Simulation summary

one-shot HSE06 on r2SCAN+rVV10 orbitals and geometries run on a free-standing (101) film of 8 cation layers cut from polar orthorhombic (Pca21) Hf0.5Zr0.5O2, polar axis c, Hf and Zr in alternate planes, with 1 × (F⁻ added on the positive face and O replaced by F on the negative face) per 37 Å² cell (remark: not checked against measurements; the k-mesh can miss a band edge) finished: ionization energy at the positive polar face = 7.67 eV, IP (P⁻ surface) = 8.18 eV, P+ surface electron affinity = 2.32 eV, electron affinity χ of the negatively poled surface = 2.83 eV, calculated Eg (counting any surface states) = 5.3 eV
HSE06 on r2SCAN+rVV10 geometries run on freestanding HfO₂ membrane with (100) faces and 8 cation layers, derived from the monoclinic P21/c polymorph, clean slab (remark: not checked against measurements; the k-mesh can miss a band edge) finished: ionisation potential averaged over the two faces = 8.27 eV, electron affinity χ (two-surface average) = 3.02 eV, calculated Eg (counting any surface states) = 5.3 eV
r2SCAN+rVV10 run on freestanding ZrO₂ membrane with (111) faces and 5 cation layers, derived from the polar oIII polymorph (Pca2_1), polar c axis, 1 O replaced by N on the positive surface and as many H⁺ adsorbed on the negative surface per 46 Å² cell (remark: the same calculation in HSE06 missed its lab check; sensitive to the arrangement of H; the k-mesh can miss a band edge) finished: bulk-referenced ionization potential of the positively polarized surface = 6.85 eV, ionization energy from the bulk VBM at the negative polar surface = 6.43 eV